Computed values

[DD-r²SCANH with spin-orbit coupling] Zn4SeS3 (space group R3m): DD-r²SCANH direct–fundamental gap difference Eg,dir − Eg = 0.00 eV
[DD-r²SCANH with spin-orbit coupling] VMgCuO4 (space group Cmcm): DD-r²SCANH direct–fundamental gap difference Eg,dir − Eg = 0.20 eV
[DD-r²SCANH with spin-orbit coupling] BaAlF5 (space group P212121): DD-r²SCANH direct–fundamental gap difference Eg,dir − Eg = 0.00 eV
[DD-r²SCANH with spin-orbit coupling] GaNaTe2 (space group I-42d): DD-r²SCANH direct–fundamental gap difference Eg,dir − Eg = 0.00 eV
[DD-r²SCANH with spin-orbit coupling] Mo2Ba3O9 (space group R-3c): DD-r²SCANH direct–fundamental gap difference Eg,dir − Eg = 0.05 eV
[DD-r²SCANH with spin-orbit coupling] Sr2Sb2O7 (space group Imma): DD-r²SCANH direct–fundamental gap difference Eg,dir − Eg = 0.33 eV
[DD-r²SCANH with spin-orbit coupling] Sr2Sc2O5 (space group C2/m): DD-r²SCANH direct–fundamental gap difference Eg,dir − Eg = 0.02 eV
[DD-r²SCANH with spin-orbit coupling] Zn4KP3 (space group R-3m): DD-r²SCANH direct–fundamental gap difference Eg,dir − Eg = 0.27 eV
[DD-r²SCANH] Al2MgSiN4 (space group I-42m): DD-r²SCANH direct–fundamental gap difference Eg,dir − Eg = 0.20 eV
[DD-r²SCANH with spin-orbit coupling] thortveitite-type Mg2As2O7: DD-r²SCANH direct–fundamental gap difference Eg,dir − Eg = 0.00 eV
[DD-r²SCANH with spin-orbit coupling] InMg2AgSe4 (space group Pmn21): DD-r²SCANH direct–fundamental gap difference Eg,dir − Eg = 0.00 eV
[DD-r²SCANH with spin-orbit coupling] MoSc6O12 (space group R-3): DD-r²SCANH direct–fundamental gap difference Eg,dir − Eg = 0.09 eV